First-principles data

Crystal	Space group	Theory	Result
perovskite GdMnO$_3$	-	r²SCAN+U+rVV10	calculated density 7.49 g/cm3; energy above the convex hull of competing phases -76 meV atom⁻¹
MnPSe3	R-3	r²SCAN+rVV10	calculated density 4.58 g/cm3; energy above the convex hull of competing phases -61 meV atom⁻¹; cohesive energy 3.53 eV atom⁻¹
CaRh$_3$Ge$_2$	P6/mmm, hexagonal	r²SCAN	calculated density 8.03 g/cm3; cohesive energy 5.12 eV atom⁻¹; electronic density of states at the Fermi level N(E$_F$) 0.36 per eV per atom
Li4MnNiN2	Pmma	r²SCAN	calculated density 3.29 g/cm3; energy above the convex hull of competing phases 103 meV atom⁻¹; cohesive energy 3.41 eV atom⁻¹; electronic density of states at the Fermi level N(E$_F$) 0.24 per eV per atom
Ca$_2$BeP$_2$	Pbcm, orthorhombic	r²SCAN+rVV10	calculated density 2.44 g/cm3; energy above the convex hull of competing phases 8 meV atom⁻¹; cohesive energy 4.23 eV atom⁻¹
Ti$_3$RuPd$_4$	P4/mmm, tetragonal	r²SCAN	calculated density 9.26 g/cm3; energy above the convex hull of competing phases 23 meV atom⁻¹; cohesive energy 5.26 eV atom⁻¹; electronic density of states at the Fermi level N(E$_F$) 0.47 per eV per atom
Rb2AgPdI6	P21/c	r²SCAN+rVV10	calculated density 5.28 g/cm3; energy above the convex hull of competing phases 14 meV atom⁻¹; cohesive energy 2.62 eV atom⁻¹; electronic density of states at the Fermi level N(E$_F$) 0.32 per eV per atom
SrAgO$_2$	C2/m, monoclinic	r²SCAN	calculated density 6.09 g/cm3; energy above the convex hull of competing phases 111 meV atom⁻¹
cubic CaNbF$_6$	-	r²SCAN	calculated density 2.70 g/cm3; cohesive energy 5.34 eV atom⁻¹
CdS$_2$O$_7$	P2$_1$, monoclinic	r²SCAN	calculated density 3.16 g/cm3; energy above the convex hull of competing phases 6 meV atom⁻¹; cohesive energy 4.10 eV atom⁻¹
CsAgF2	I4/mcm	r²SCAN	calculated density 5.32 g/cm3; energy above the convex hull of competing phases 36 meV atom⁻¹; cohesive energy 3.33 eV atom⁻¹
CaCrF$_4$	Fddd, orthorhombic	r²SCAN+U	calculated density 3.57 g/cm3; energy above the convex hull of competing phases 35 meV atom⁻¹